DFT results

DD-PBE0 on HSE06 geometries gives a technetium substitutional on indium in c-In2O3 (defect charge +1, S = 3/2, In position (6 × O, d_avg = 2.18 Å), ~S6 point symmetry) a total indium spin population of 0.07 electrons, a total oxygen spin population of 0.45 electrons and a total technetium spin population of 2.47 electrons.